First-principles data

Calculations on an Ir (001) coating on scheelite-type CaMoO$_4$ (001) with r²SCAN+rVV10 (remark: this method failed a lab check: a work of adhesion's change between two substrates) yield an interfacial work of separation of 1.30 J/m2, a work of adhesion (limited to the metal's work of cohesion) of 1.30 J/m2 and an equilibrium contact angle of 129 °.
With r²SCAN+rVV10, we obtain for a film of Pt (110) [Fm$\bar{3}$m] on MnF$_2$ (100) [P4$_2$/mnm] (remark: this method failed a lab check: work of separation) an interfacial work of separation of 0.93 J/m2.